We ran AM05 on HfZrMoCu in F-43m (on the lattice of HfZrMoIr) and found that its mean density of states in a window of roughly ±0.2 eV centred on E_F is 0.720 states/eV per atom and its Fermi-surface average of v_F is 4.119 10⁵ m/s. When orthorhombic TiNbSi4C6 in Pmm2, orthorhombic is calculated with HISS, the mean density of states in a window of roughly ±0.4 eV centred on E_F is 0.132 states/eV per atom, the polycrystalline shear modulus in the Voigt-Reuss-Hill approximation is 109.8 GPa, the E_Hill is 283.4 GPa, the ν_VRH is 0.291, the longitudinal acoustic velocity (polycrystalline average) is 9.632 km s⁻¹ and the transverse acoustic velocity v_T in polycrystalline form is 5.227 km s⁻¹. When tetragonal Tl2SBr5Cl in I4mm, tetragonal is calculated with DFT-PBEsol, the E_form is -0.54 eV atom⁻¹. We ran DFT (r2SCAN) on monoclinic HfTaVC2 in C2, monoclinic and found that its average volume per atom is 13.0 Å³ per atom.